Simulation summary

When a surface Ir atom (bonded to 9 Ir, and to F of the adsorbate; level with the adsorbate-free surface's top heavy atom; one of 2 alike) beside the adsorbed product of the step WF5* → WF4* + F* (earlier: WF6 dissociates at its bond to F) on bare Ir(111) (coverage 0.98 per nm²) is calculated with r²SCAN+rVV10 (remark: the product may have lower forms), the d_min(Ir–Ir) is 2.67 Å, the max. Ir-Ir bond distance is 2.78 Å and the Ir–F(ads) bond length is 1.94 Å.